crystal, symmetry, case, method, remark, result
an extra Co atom in amorphous sp²-bonded BN, -, "charge 0, mean over cells' lowest sites", PBEsol on r²SCAN geometries, not checked against measurements; the glass is a bond-switching model; the glass settled further in some cells; charge or spin leaves the guest in some cells; an electronic state is unsure; this method may prefer other sites, E_sol (ref. bulk Co) 2.02 eV; incorporation energy relative to an isolated Co atom -3.80 eV
tungsten carbide WC, P-6m2, "Pt atom occupying a C lattice site (PtC), Δμ_i ≤ 0 and vacancy E_f ≥ 0 as the only bounds on the rich limits, no limits from other compounds", optB86b-vdW on r²SCAN geometries, not checked against measurements, dissolution energy of Pt from bulk Pt (W-rich) 7.59 eV; dissolution energy of Pt from bulk Pt (C-rich) 8.08 eV
NbC, Fm-3m, "interstitial N, most stable site, N taken from N2 gas", PBEsol on rescaled r²SCAN geometries, "not checked against measurements; the defect's cell may have distorted, which slightly raises its energy", heat of solution without zero-point correction 3.54 eV; ΔE_sol (with r2SCAN ZPE correction) 3.54 eV
Ni-Al compound Ni2Al3, P-3m1, "bromine trapped by the nickel vacancy, Br uptake from HBr with H2 evolution, at a site bordered by 7 Al, counting the cost of creating the vacancy by moving one Ni to its elemental phase", r2SCAN, not checked against measurements, heat of solution without zero-point correction 4.55 eV; dissolution energy including zero-point vibrational energy 4.55 eV
zirconium silicide ZrSi2, Cmcm, "Hf atom occupying a Zr lattice site (HfZr), Δμ_i ≤ 0 and vacancy E_f ≥ 0 as the only bounds on the rich limits, no limits from other compounds", r2SCAN, not checked against measurements, dissolution energy of Hf from bulk Hf (Zr-rich) -0.10 eV; dissolution energy of Hf from bulk Hf (Si-rich) -1.69 eV
tungsten carbide W2C, P-31m, interstitial Cd (Cd_{i}), PBEsol on r²SCAN geometries, not checked against measurements, "dissolution energy of Cd, referenced to bulk Cd 7.05 eV"
molybdenum phosphide MoP, P-6m2, interstitial Mn (Mn_{i}), r2SCAN, not checked against measurements, "dissolution energy of Mn, referenced to bulk Mn 4.10 eV"
Ni_i in amorphous Zn2SiO4, -, "+3 charge state, Fermi level at the middle of the gap, averaged over supercells using the most stable site in each", DD-PBE0 on r²SCAN geometries, not checked against measurements; a learned potential made the glass, incorporation energy relative to an isolated Ni atom -3.17 eV
Zr2Al2O7 in the amorphous state, -, "one Ne atom, deepest energy well in a single cell, centered 2.26 Å from the closest atom of the undisturbed matrix, with a closest contact of 2.45 Å between Ne and O", rev-vdW-DF2 on r²SCAN+rVV10 geometries, not checked against measurements; a learned potential made the glass, "solution energy E_sol (gas-phase reference, negative = bound) 0.45 eV"
Au_i in amorphous SiO2, -, "net charge 0, mean of per-cell minimum-energy sites", HSE06 on r²SCAN geometries, not checked against measurements; a learned potential made the glass, incorporation energy relative to an isolated Au atom 0.05 eV
NiSi2, Fm-3m, "Pd on Ni's site, rich limits set by the pure elements or spontaneous vacancies, ignoring other compounds", RPBE on r²SCAN geometries, not checked against measurements, dissolution energy of Pd from bulk Pd (Ni-rich) 0.65 eV; dissolution energy of Pd from bulk Pd (Si-rich) -0.29 eV
iridium silicide IrSi, Pnma, "Mg atom occupying a Si lattice site (MgSi), Δμ_i ≤ 0 and vacancy E_f ≥ 0 as the only bounds on the rich limits, no limits from other compounds", RPBE on r²SCAN geometries, not checked against measurements, dissolution energy of Mg from bulk Mg (Ir-rich) 0.17 eV; dissolution energy of Mg from bulk Mg (Si-rich) 1.49 eV
titanium silicide Ti5Si3, P6_3/mcm, "sulfur trapped by the silicon vacancy, S with 9 Ti and 2 Si neighbors, including Si vacancy formation, chemical potentials from gaseous S2 for S and the pure element for Si", RPBE on rescaled r²SCAN geometries, not checked against measurements, heat of solution without zero-point correction -0.92 eV; ΔE_sol (with r2SCAN ZPE correction) -0.89 eV
nickel silicide Ni2Si, Pnma, "Fe atom occupying a Si lattice site (FeSi), Δμ_i ≤ 0 and vacancy E_f ≥ 0 as the only bounds on the rich limits, no limits from other compounds", optB86b-vdW on r²SCAN geometries, not checked against measurements, dissolution energy of Fe from bulk Fe (Ni-rich) 0.08 eV; dissolution energy of Fe from bulk Fe (Si-rich) 1.69 eV
IrO2, P42/mnm, interstitial Ag, PBEsol on r²SCAN geometries, not checked against measurements, "dissolution energy of Ag, referenced to bulk Ag 5.86 eV"
Au, Fm-3m, Ni at a substitutional site (NiAu), r2SCAN, not checked against measurements, "dissolution energy of Ni, referenced to bulk Ni 0.46 eV"
titanium silicide TiSi, Pnma, interstitial Al (Al_{i}), RPBE on r²SCAN geometries, not checked against measurements; it pushes an atom of Si off its site, "dissolution energy of Al, referenced to bulk Al 3.97 eV"
Os-Al compound OsAl, Pm-3m, K atom occupying an Al lattice site (KAl), RPBE on r²SCAN geometries, not checked against measurements, solution energy of K relative to bulk K and bulk Al 8.57 eV
Rh-Al compound RhAl, Pm-3m, "Cu atom occupying a Rh lattice site (CuRh), Δμ_i ≤ 0 and vacancy E_f ≥ 0 as the only bounds on the rich limits, no limits from other compounds", RPBE on r²SCAN geometries, not checked against measurements, dissolution energy of Cu from bulk Cu (Rh-rich) 1.75 eV; dissolution energy of Cu from bulk Cu (Al-rich) 0.16 eV
amorphous La2Si2O7, -, "one N2 molecule, at one cell's lowest site, centred 2.28 Å from the nearest atom of the undisturbed glass, closest contact N to O 2.63 Å", r²SCAN on r²SCAN+rVV10 geometries, not checked against measurements; a learned potential made the glass; bonds of the glass change, "solution energy E_sol (gas-phase reference, negative = bound) 0.61 eV"
an extra Ba atom in porous organosilicate glass (SiCOH) with two methyl groups to three Si, -, "charge +2, Fermi level at mid-gap, mean over cells' lowest sites", r2SCAN, not checked against measurements; the glass is a bond-switching model, E_sol (ref. bulk Ba) -1.36 eV; incorporation energy relative to an isolated Ba atom -3.37 eV
tantalum nitride TaN, P-62m, "iodine trapped by the nitrogen vacancy, I with 5 Ta and 6 N neighbors, including N vacancy formation, chemical potentials from gaseous I2 for I and the pure element for N", RPBE on rescaled r²SCAN geometries, "not checked against measurements; the small cell strains the trapped impurity, raising its energy", heat of solution without zero-point correction 12.02 eV; ΔE_sol (with r2SCAN ZPE correction) 12.06 eV
an extra Ti atom in amorphous LaAlO3, -, "charge +2, Fermi level at mid-gap, mean over cells' lowest sites", HSE06 on r²SCAN geometries, not checked against measurements; a learned potential made the glass, incorporation energy relative to an isolated Ti atom -6.33 eV
Mg_i in amorphous TaC, -, "initial guess: largest voids, structure relaxed, mean across sites", PBEsol on r²SCAN geometries, "not checked against measurements; a learned potential made the glass; an estimate, as the glass settled further at some sites; the glass settled further at some sites", E_sol (ref. bulk Mg) -0.77 eV